Simulation summary

## Sc<sub>3</sub>ZrPt<sub>4</sub> [I4/mmm, No. 139]
r²SCAN results
platinum electric field gradient (V<sub>zz</sub>): 1.83 ×10²¹ V/m²
asymmetry parameter η of the Pt EFG tensor: 0.75

## FeIr<sub>2</sub>Pt [I-4m2, No. 119]
r²SCAN results
platinum electric field gradient (V<sub>zz</sub>): 4.25 ×10²¹ V/m²
asymmetry parameter η of the Pt EFG tensor: 0.00

## Fe4Ni3Pt [Pmma]
r²SCAN results
platinum electric field gradient (V<sub>zz</sub>): 3.30 ×10²¹ V/m²
asymmetry parameter η of the Pt EFG tensor: 0.46

## RhIr2Pd [R-3m]
r²SCAN results
iridium electric field gradient (V<sub>zz</sub>): 4.64 ×10²¹ V/m²
asymmetry parameter η of the Ir EFG tensor: 0.00
magnitude of the Ir quadrupole coupling constant: 91.6 MHz
highest-frequency Ir NQR line: 45.8 MHz